Computed values

## DyAl (Pm-3m)
r2SCAN results
shear elastic modulus: 39 GPa
elastic modulus (E): 98 GPa

## Pd8Sb3 (R-3c)
r2SCAN results
shear elastic modulus: 35 GPa
elastic modulus (E): 98 GPa

## ErMoC2 (Pnma)
r2SCAN results
shear elastic modulus: 118 GPa
elastic modulus (E): 298 GPa

## NiAs-type VP
r2SCAN results
shear elastic modulus: 110 GPa
elastic modulus (E): 255 GPa